Calculated properties

RPBE run on Sr2BiNbO6 [P4/mmm, No. 123] finished: DOS within ~0.2 eV of E_F = 0.131 states/eV per atom